When Pb replacing Al in InAl3As4 [P-43m, no. 215] (alloy with an ordered atomic arrangement) is calculated with DFT-HSE06 (remark: spin-orbit coupling matters here, and is left out; this method missed its lab check), the (0/+) thermodynamic transition level above the valence band edge is 1.41 eV, the (0/+) thermodynamic transition level below the conduction band edge is 0.74 eV, the (−/0) thermodynamic transition level above the valence band edge is 1.78 eV and the (−/0) thermodynamic transition level below the conduction band edge is 0.37 eV.
We ran r2SCAN+rVV10 on a gain peak (mostly the antisymmetric deformation of CH3 bonded to Si) in the infrared difference spectrum (after less before, reacting groups only, field normal to the surface, 20 cm-1 line width) of the step O-H* + SiMe3(OMe) → O-SiMe2(OMe)* + CH4 on α-cristobalite SiO2(101) surface with 4.9 single silanol groups per nm² (slab model with a cell area of 1.6 nm²) (remark: such values missed their lab check in r2SCAN+rVV10; the product may have lower forms) and found that its ω_harm is 1444 cm^-1.
When the etch step (*P)2(*PH)GaF → the surface without it + GaF(g) (GaF leaving; once the site has reacted with 1 HF) on clean GaP(110) surface (in-plane supercell area: 1.25 nm2) is calculated with r2SCAN+rVV10 (remark: not checked against measurements; a spin crossing wasn't calculated; a structure isn't fully relaxed; it's only for a move to another site; its electronic state is in doubt; the saddle may be that of another motion), the activation energy Ea is 3.17 eV and the barrier for the reverse step, starting from the adsorbed products is 1.18 eV.
When a complex of Si replacing Hf and La replacing Zr in hafnium zirconate (HfZrO4) [Pc, no. 7] (polar orthorhombic phase, Hf and Zr in alternate (001) planes, charge 0, spin 1/2, about C1 symmetry, nucleus: Hf with 7 O at 1.99 to 2.25 Å, 1.99 Å from the atom with the most spin) is calculated with DFT-HSE06 (remark: a lower, rearranged state exists; the isotropic part lacks core polarization), the ¹⁷⁷Hf principal hyperfine coupling constant (smallest in magnitude) is -22.0 MHz, the intermediate-magnitude principal value of the ¹⁷⁷Hf hyperfine tensor is -23.4 MHz and the principal component of A(¹⁷⁷Hf) with the largest absolute value is -24.8 MHz.
When the H-covered 4H-SiC(000-1) face (H:C = 1:1 in the top layer) after 6.1 H per nm² are replaced by Cl (in-plane supercell area: 0.98 nm2) is calculated with r2SCAN+rVV10 (remark: on the hexagonally stacked one of this polytype's two terraces; this method missed its lab check on level shifts), the surface-modification-induced change in vacuum level relative to the electrostatic potential at the slab center is 1.98 eV.
When the etch step (*Si)(*SiH)2Si• + Cl2(g) → (*Si)(*SiH)2SiCl + Cl(g) (the dangling bond taking Cl from Cl2) on Si(110) with a monolayer of H (one on each outermost Si atom) (lateral cell size: 1.25 nm²) is calculated with HSE06-D3(BJ)//r2SCAN+rVV10 (remark: its k-points omit Γ, so the gap may be too wide), the theoretical electronic band gap of the thin slab prior to the step, with surface states included is 1.57 eV, the vacuum-aligned HOMO level of the starting slab is -5.28 eV and the slab LUMO energy vs. vacuum before the reaction step is -3.71 eV.
We ran DFT-r2SCAN on substitutional Zn in carbon (C) [Fd-3m, no. 227] (net spin moment: 3 μB for charge +1, 2 μB for charge 0) (remark: the spin is unsure) and found that its offset ΔQ of the potential energy curve minima for charge states +1 and 0 is 0.59 amu^½ Å and its maximum atomic displacement between charge states +1 and 0 is 0.05 Å.
We ran RPBE//rev-vdW-DF2 on the bond-breaking step CH3CH2I* → CH3CHI* + hydrogen adatom on ruthenium (0001) with a preadsorbed CO density of 9.8 nm⁻² (periodic surface cell of 1.02 square nanometres) (remark: any barrier to entering the layer is left out; further bonds break past the saddle) and found that its saddle-point energy with respect to the gaseous reactant is 2.01 eV.
We ran PBEsol ΔSCF on r2SCAN+rVV10 geometries on a C atom (in C7H9; bonded to 2 H and 2 C) of the adsorbed product of the step Ru(EtCp)2 → Ru(EtCp)* + EtCp* on clean Ir(111) (coverage 0.98 × 10¹⁴ cm⁻²) (remark: its lab check passed, but had no case like this; the product may have lower forms) and found that its C 1s binding energy (referenced to the Fermi level, calibrated to one measured line) is 284.65 eV.
We ran DFT-r2SCAN on an O atom (bonded to 1 Ga and 3 Zn; 3.08 Å from the defect) at an O vacancy holding two H (charge 0; as two H on metals; the missing O was bonded to 4 Zn; nearest metals Zn at 1.6 Å, Zn at 1.8 Å, Zn at 2.3 Å, Zn at 2.6 Å and Zn at 3.4 Å) in non-crystalline Ga-Zn oxide of metal composition Ga:Zn = 1:2 (remark: such values missed their lab check; a learned potential made the glass) and found that its ¹⁷O quadrupolar coupling constant C_Q is -2.08 MHz and its quadrupole asymmetry parameter η is 0.79.
We ran HSE06 on r2SCAN+rVV10 geometries on sphalerite-type AlN with Zn and Ge occupying 4.17% and 4.17% of the cation sublattice, respectively (σ = 0, single SQS configuration, Al44Zn2Ge2N48) (remark: not checked against measurements) and found that its total energy difference with respect to the wurtzite phase is 55.1 meV per formula unit.
We ran PBE0-D3(BJ)/SMD//B3LYP-D4 with 12 explicit outer waters on the [Cu(NH3)4(H2O)]³⁺/[Cu(NH3)4(H2O)]²⁺ redox couple in water (remark: the method's mean absolute error on like measurements is 0.19 V) and found that its standard reduction potential vs. SHE is 1.89 V.
We ran rev-vdW-DF2 on a single Ir adatom on monolayer MoTe2 (remark: the same calculation in r2SCAN+rVV10 missed its lab check on barriers) and found that its Ed (hopping, easiest direction) is 1.090 eV.
We ran r2SCAN+rVV10 on a freestanding (001)-oriented HfO2 thin film 6 cation layers thick, cut from the ferroelectric orthorhombic Pca2_1 phase (P ∥ c, 1×2 supercell of area 52 Å², 2 OH⁻/H⁺ adsorbate pairs on the +/− polar faces, 2 Lu on Hf sites plus 1 V_O, dopants in the first cation layer at the − face) (remark: this method missed its lab check; includes a rearrangement of a face with the dopants in the middle) and found that its energy change on moving Lu from the film's middle to the site, negative if favorable is -0.206 eV per Lu.
When the bimolecular gas-phase exchange TaBr5 + SiH2I2 → TaBr4I + SiH2BrI is calculated with ωB97X-D3(BJ), the r(Ta–I) for the bond formed in the first product is 2.61 Å, the Mayer bond order (MBO) of the newly formed Ta–I bond in the first product is 1.29, the Hirshfeld charge q(Ta) in the first product is 0.45 e, the r(Si–Br) for the bond formed in the second product is 2.20 Å, the BO_Mayer(Si–Br) of the new bond in product 2 is 1.17 and the Hirshfeld charge on Si in the second product is 0.27 e.
We ran DFT-PBEsol on the band of the Si-N stretch of N bonded to two C and Si (one mode per cell) at the reacting site before the step O-H* + O-SiMe2(NMe2)* → (O)2SiMe2* + HNMe2 (earlier: SiMe2(NMe2)2 binds at O-H and loses NMe2 as HNMe2) on OH-terminated α-Al2O3(0001) with 15.3 bridging OH nm⁻² (slab model with a cell area of 1.4 nm²) (remark: not checked against measurements; less sure, as it couples to atoms that were held; rough, from few k-points) and found that its in-plane IR intensity per cell (x + y) is 0.5 km/mol.
When a pair of substitutional tungsten (replacing molybdenum) and interstitial nitrogen atoms in molybdenum (Mo) [Im-3m, no. 229] (supercell of 108 sites, pair distance 4.85 Å, 1 shared host neighbour, N with 6 neighbouring Mo) is calculated with PBEsol on rescaled r2SCAN geometries (remark: not checked against measurements), the binding energy Eb (positive values indicate an attractive interaction) is 0.009 eV.
We ran DFT-r2SCAN on vacancy-mediated K diffusion in gold dialuminide (AuAl2) [Fm-3m, no. 225] (substitutional on the Al site, paired with V_Al) (remark: not checked against measurements; may not be converged with the cell's size) and found that its impurity–vacancy binding energy (positive if attractive) is 1.39 eV.
When the reaction of H3PO4 with Ge(OH)(SiH3)3 in aqueous solution to form H2O and P(O)(OH)2(OGe(SiH3)3) (1 M undissociated species in pure water, implicit solvent only) is calculated with LC-ωPBE-D3(BJ)/SMD//B3LYP-D4 (remark: checked against only a few measurements), the ΔrG(25 °C) is -20.0 kJ mol⁻¹.
When tantalum adatom on a free-standing trigonal-prismatic (2H) WS2 monolayer is calculated with DFT-HSE06 (remark: the same atoms are lower as another defect; such values missed their lab check), the (0/+) thermodynamic transition level above the valence band edge is 1.10 eV, the (0/+) thermodynamic transition level below the conduction band edge is 1.26 eV, the absolute (+1/0) transition level (vacuum level = 0) is -5.01 eV, the (−/0) thermodynamic transition level above the valence band edge is 2.14 eV, the (−/0) thermodynamic transition level below the conduction band edge is 0.22 eV and the absolute (0/-1) transition level (vacuum level = 0) is -3.97 eV.
When a Zn atom (bonded to 3 O at 1.91 to 1.96 Å) in non-crystalline Ga-Zn oxide of metal composition Ga:Zn = 2:1 (defect-free quenched configuration #4) is calculated with DFT-r2SCAN (remark: such values missed their lab check; a learned potential made the glass), the ⁶⁷Zn quadrupolar coupling constant C_Q is 43.5 MHz and the quadrupole asymmetry parameter η is 0.20.
When the bimolecular gas-phase exchange RhCl3 + BBr3 → RhBrCl2 + BBr2Cl is calculated with r2SCAN-D4//ωB97X-D3(BJ) (remark: not checked against measurements; a ground state's spin is unsure), the ΔrH(298 K) is -35.0 kJ mol⁻¹.
We ran r2SCAN+rVV10 on the band of the umbrella of CH3 bonded to N (2 modes per cell) at the reacting site after the step N-Hf(NH2)(NMe2)2* + NH3 → N-Hf(NH2)2(NMe2)* + HNMe2 (earlier: Hf(NMe2)4 binds at N-H and loses NMe2 as HNMe2, then NH3 replaces the grafted group's NMe2 with NH2, releasing HNMe2) on β-Si3N4(0001) with 6.0 NH2 and 6.0 NH per nm² (1.5 nm² cell) (remark: such values missed their lab check in r2SCAN+rVV10; the product may have lower forms) and found that its position of the band's lowest-lying mode in the harmonic approximation is 1422 cm^-1 and its highest harmonic frequency in the band is 1448 cm^-1.
We ran DD-PBE0 on HSE06 geometries on a complex of Y replacing Zr and N replacing O in baddeleyite (zirconium(IV) oxide) (charge -1, spin 1/2, on the O site with 4 Zr at a mean 2.21 Å, about C1 symmetry, nucleus: Zr with 6 O at 2.07 to 2.25 Å and 1 N at 2.25 Å, 2.25 Å from the atom with the most spin) (remark: this charge is never the stable one; the isotropic part lacks core polarization) and found that its axial hyperfine parameter b of ⁹¹Zr (defined by A∥ = a + 2b) is 0.71 MHz.